Calculated properties

According to PBEsol, an isolated Mn adatom on Al(111) under 3% biaxial compressive strain (remark: the same calculation in r2SCAN+rVV10 missed its lab check on metal adatoms) has an adatom adsorption energy E_ads (gas-phase atom as zero, negative if bound) of -2.362 eV.

At the rev-vdW-DF2 level, an ordered monolayer of the phosphonic acid C6H7O3P (R-PO(OH)2 → RPO3* + H2, R = phenyl) on bare Ir(111) surface (areal density 5.24 nm⁻², 2-molecule supercell) (remark: not checked against measurements; a thicker slab probably binds a little more strongly) shows a reaction energy per molecule relative to the uncoated surface and gas-phase molecules (negative = favorable) of -1.32 eV and a reaction energy per unit area relative to the uncoated surface and gas-phase molecules (negative = favorable) of -6.9 eV/nm².

According to PBE0-D3(BJ)//ωB97X-D3(BJ), the gas-phase dissociative ionization e⁻ + BCl2(hfac) → BCl2⁺ + hfac + 2 e⁻ (hfac: hexafluoroacetylacetonato) (remark: not checked against measurements) has a thermodynamic threshold (T = 0 K) of 12.84 eV.

At the PBEsol ΔSCF on r2SCAN+rVV10 geometries level, a Si atom (in Cl4Si2; bonded to 3 Cl and Si) of the adsorbed product of the step O-H* + O-Si(SiCl3)Cl2* → (O)2Si(SiCl3)Cl* + HCl (earlier: Si2Cl6 binds at O-H and loses Cl as HCl; SiCl3 = trichlorosilyl) on Si(100)-2×1 surface saturated with H–Si–Si–OH dimers, all oriented the same way within a row (adsorbate coverage of 0.85 per nm²) (remark: not checked against measurements; the surface is metastable, as it has a lower form; the product may have lower forms) shows a Si 2p3/2 binding energy shift relative to Si bonded to 3 Cl and Si in gas-phase Si2Cl6 of -1.79 eV.

At the PW6B95-D3(BJ)//ωB97X-D3(BJ) level, the gas-phase abstraction Mo(PhEt)2 + CH3 → Mo(cyclo[C(CH2CH2)CHCHCHCHCH])(PhEt) + CH4 (PhEt: ethylbenzene) (remark: the same calculation in ωB97M-V missed its lab check on transition metals' reaction enthalpies) shows an enthalpy change of the reaction at 298 K of -20.6 kJ mol⁻¹.

At the r2SCAN on r2SCAN+rVV10 geometries level, a Hf atom (bonded to 4 I, and to O of the surface) of intact adsorbed HfI4 on NH2-, OH- and NH-terminated amorphous Si2N2O (1.7, 3.4 and 3.4 per nm², respectively) (adsorbate coverage of 0.85 per nm²) (remark: one small patch, and a learned potential made the glass; the surface is metastable, as it has a lower form; a bond of the surface opens) shows a Hf Bader charge (ground state) of 2.14 e, a Bader charge of Hf with the core hole (hole charge included) of 1.93 e and a screening electrons gained by the adsorbate with the core hole (Bader count, which overstates charge transfer) of 0.19.

According to PBEsol ΔSCF on HSE06 geometries, a Hf atom (bonded to 5 O at 2.01 to 2.13 Å; 2.3 Å from the defect's centre; 1.0 Å into the amorphous HfO2 from the interface) at an O vacancy (charge 0; 0.4 Å into the amorphous HfO2 from the interface) in a stack of a-HfO2 on a-In3GaZn2O8 (remark: atoms' shifts narrowly missed their lab check; one small model of the interface; the frozen core made Hf's shifts 21% too large in test molecules) has a ΔBE (Hf 4f, same atom, with defect minus without) of -0.14 eV, an initial-state part of the defect-induced Hf 4f BE shift (same atom, with vs. without the defect) of -0.02 eV and a final-state relaxation contribution to the Hf 4f BE shift vs. the same atom with no defect of -0.12 eV.

At the DD-RSH-CAM level, Li at the Ge position in cristobalite-like GeSe2 (space group I-42d) (remark: this charge state isn't settled) shows a d_min(Li–Se), q = +3 of 2.58 Å, a Δr(Li) from the lattice site, q = +3 of 2.54 Å, a d_min(Li–Se), q = +1 of 2.54 Å, a Δr(Li) from the lattice site, q = +1 of 2.14 Å, a d_min(Li–Se), q = 0 of 2.49 Å and a Δr(Li) from the lattice site, q = 0 of 2.09 Å.